Formula  Space group  Functional  E_f [eV/atom]
monoclinic LaCeCuS₄  P2₁/m  DFT (r2SCAN)  -1.84
β-IrSn₄  -  DFT (r2SCAN)  -0.15
rhombohedral SrTcF₆  R-3m  DFT (r2SCAN)  -3.17
orthorhombic Mg₅Ni₆Al  Immm  DFT (r2SCAN)  -0.20
orthorhombic Ca₂Ru₅B₄  Fmmm  DFT (r2SCAN)  -0.35
monoclinic KCuTeBr₆  C2  r2SCAN+rVV10  -0.71
MgMnPt2  I4/mmm  DFT (r2SCAN)  -0.81
monoclinic strontium hafnium sulfide (SrHfS₃)  P2₁/m  DFT (r2SCAN)  -2.03
hexagonal KBe₃NiF₉  P-6c2  r2SCAN+U  -3.23
monoclinic Cm₅Ru₂O₁₂  C2/m  DFT (r2SCAN)  -2.80
monoclinic CsPuIrO₆  C2/m  r2SCAN+U  -1.90
trigonal CsTlFe₂I₈  P-3  r2SCAN+U+rVV10  -0.60
orthorhombic Sc₃NiIr  Pmmn  DFT (r2SCAN)  -0.63
triclinic CsTlSiS₃  P-1  r2SCAN+rVV10  -1.03
monoclinic InAl₂CrS₆  C2/c  DFT (r2SCAN)  -1.05
tetragonal LaIrAsF  P4/nmm  DFT (r2SCAN)  -2.13
orthorhombic Cu₆InGa  Pmm2  DFT (r2SCAN)  -0.04
orthorhombic K₂AgCl₂F₂  Cmce  DFT (r2SCAN)  -1.95
trigonal PuZn₂P₂  P-3m1  DFT (r2SCAN)  -0.78
La2NbIr4Si3  P-4m2  DFT (r2SCAN)  -1.02
monoclinic CaPdSi  P2₁/c  DFT (r2SCAN)  -0.82
LiMgPdSn-type FeCoRuSi  -  DFT (r2SCAN)  -0.42
monoclinic BaTaSe₃  P2₁/c  r2SCAN+rVV10  -1.43
Rb3SbSe4  Pnma  r2SCAN+rVV10  -1.03
monoclinic LiAgBi₂S₄  P2/m  DFT (r2SCAN)  -0.58
hexagonal NiNb₄Se₈  P6₃/mmc  DFT (r2SCAN)  -0.95
triclinic lithium pyrophosphate (Li₄P₂O₇)  P-1  DFT (r2SCAN)  -2.54
trigonal LaAu₂ZnGa₂  P-3m1  DFT (r2SCAN)  -0.57
orthorhombic NaIn₃S₅  Pbam  DFT (r2SCAN)  -0.91
tetragonal Sr₂CuAu₄Al₃  P-4m2  DFT (r2SCAN)  -0.60
rhombohedral La₂PtAl₃  R-3m  DFT (r2SCAN)  -0.78
orthorhombic Mg₈RuAg₂  Immm  DFT (r2SCAN)  -0.08